DFT results

## (110)-oriented Co<sub>4</sub>RuZr<sub>5</sub> surface [P4/mmm], 9.0 Å thick layer
r2SCAN+rVV10 results
remark: doubtful: it includes the strain energy of another functional's geometry
surface energy per unit area: 2.27 J/m²

## PtSrPoO<sub>6</sub> [P312]
PET-MAD-S 1.6 (machine-learned potential) results
bulk modulus B: 97 GPa

## SrBa<sub>2</sub>Cl<sub>6</sub> [P-62m], S<sub>Cl</sub> (12-fold site), 8.33% S-doped
DD-r2SCANH results
computed ε(lowest unoccupied) − ε(highest occupied): 3.757 eV
net spin magnetisation per cell: 1 μB
maximum site-projected spin moment: 0.518 μB

## Pd<sub>2</sub>ScY [Fm-3m], Pd<sub>Y</sub><sup>0</sup>, cell size N<sub>atoms</sub> = 32
LDA results
mean density of states in a window of roughly ±0.4 eV centred on E<sub>F</sub>: 0.631 states/eV per atom